Calculated properties

## TiTaO4 (I4_1md)
PBE results
density: 7.042 g/cm³
mean distance to the nearest neighbour: 2.002 Å
lattice constant a: 6.746 Å
lattice constant c: 6.070 Å
shortest distance from Ti to another atom: 2.026 Å

## BiSbSeTe2 (Cm)
PBE+D3(BJ) results
density: 7.232 g/cm³
mean distance to the nearest neighbour: 3.012 Å

## Ta3V3N4 (P4mm)
PBEsol results
density: 11.64 g/cm³
mean distance to the nearest neighbour: 2.075 Å
lattice constant a: 3.000 Å
lattice constant c: 11.91 Å
mean distance from the V site to its first shell of neighbours: 2.096 Å

## TiMn2NbO8 (Cmmm)
r²SCAN results
remark: not the ground state
density: 5.043 g/cm³
mean distance to the nearest neighbour: 1.931 Å
lattice constant a: 6.451 Å
lattice constant b: 6.563 Å
lattice constant c: 5.889 Å
mean distance from the Mn site to its 6 nearest neighbours: 1.942 Å

## Sn3Sb4 (P6_3/m), at 4.5 GPa
PBEsol results
density: 8.072 g/cm³
mean distance to the nearest neighbour: 3.158 Å
longest distance from Sn to its first shell of neighbours: 3.241 Å
change in volume: -11.62 %

## S (P3_121)
PBE results
density: 1.546 g/cm³
mean distance to the nearest neighbour: 2.078 Å
lattice constant a: 5.196 Å
lattice constant c: 4.418 Å
mean distance from the S site to its 2 nearest neighbours: 2.078 Å
experiment: S (Fddd): density 2.06 g/cm³ (specific gravity)

## Nb2O5 (I4/mmm)
PBEsol results
density: 3.365 g/cm³
mean distance to the nearest neighbour: 1.904 Å
lattice constant a: 5.226 Å
lattice constant c: 9.607 Å
mean distance from the Nb site to its 5 nearest neighbours: 1.912 Å
experiment: Nb2O5 (phase not stated): density 4.47 g/cm³

## alpha-Hg (R-3m)
PBEsol results
density: 14.08 g/cm³
mean distance to the nearest neighbour: 3.201 Å
lattice constant a: 3.201 Å
lattice constant c: 7.996 Å
mean distance from the Hg site to its 12 nearest neighbours: 3.222 Å
experiment: density 14.193 g/cm³ (rhombohedral A10, 234 K), a = 3.463, c = 6.706 Å (solid mercury, hexagonal axes, below melting point)